ZrMn6Ge6 (P6/mmm), (10-11) surface, 7.7 Å film; DFT-PBEsol; magnetization M 1.0 μB/atom
BaSrAu<sub>2</sub>Sn (C2, No. 5); PET-MAD-S 1.6 (machine-learned potential); mean atomic volume 29 Å^3/atom
4H-ZnS, cobalt on the zinc site (Co<sub>Zn</sub>) (site 2 of 2), 1 in 16; B3PW91; calculated largest E<sub>g</sub> near the Fermi energy 3.263 eV; calculated HOMO-LUMO energy gap ΔE<sub>HL</sub> 3.263 eV; total spin moment per cell 3 Bohr magnetons; largest local spin magnetic moment μ<sub>spin</sub> 2.507 Bohr magnetons; vs measured: undoped ZnS (4H, P63mc): band gap 3.85 eV
Mg<sub>4</sub>Pd<sub>2</sub>Sn<sub>5</sub> (P2/m, No. 10), cadmium on the tin site (Cd<sub>Sn</sub>) (site 2 of 3), 1 in 15; MS2; density of states within about 0.4 eV of the Fermi energy 0.348 states/eV per atom
CoPt2Ni3 (P-3m1), (10-10) surface, 9.1 Å film; r2SCAN+rVV10 (remark: doubtful: it includes the strain energy of another functional's geometry); specific surface energy 2.3 J/m²
Ga<sub>2</sub>AlPSb<sub>2</sub> (P1, No. 1), neutral aluminum-on-gallium antisite (Al<sub>Ga</sub>) (site 3 of 4), 36-atom cell; M06-SX; calculated largest E<sub>g</sub> near the Fermi energy 0.997 eV; calculated HOMO-LUMO energy gap ΔE<sub>HL</sub> 0.997 eV
HfTiS<sub>2</sub>Se<sub>2</sub> (C2/m, No. 12), free-standing 2D crystal, 4 layers; SCAN+rVV10; conduction band minimum below the vacuum level 5.6 eV
rock-salt HfN (Fm-3m, No. 225), gold on the hafnium site (Au<sub>Hf</sub>), 1 in 27; optPBE-vdW; density of states within about 0.4 eV of the Fermi energy 0.279 states/eV per atom
Ti<sub>2</sub>Co (I4/mmm, No. 139); DFT (LDA); density of states within about 0.2 eV of the Fermi energy 0.935 states/eV per atom; avg. Fermi velocity v<sub>F</sub> 2.595 10⁵ m/s; largest local spin magnetic moment μ<sub>spin</sub> 0.000 Bohr magnetons
Y<sub>2</sub>Ni<sub>6</sub>B, (111) thin film, about 9 Å thick (on the ordered crystal's own axes); HSE12; density of states within about 0.2 eV of the Fermi energy 0.356 states/eV per atom
Ti3In2, (10-11) film, about 8 Å thick ({411} on the underlying cubic axes), with Al for the outermost In; MGGAC; magnetization M 0.6 μB/atom
CsAgRuBrCl<sub>5</sub> (P1, No. 1); PET-OMat-S (machine-learned potential); ΔH<sub>f</sub> -1.0 eV/atom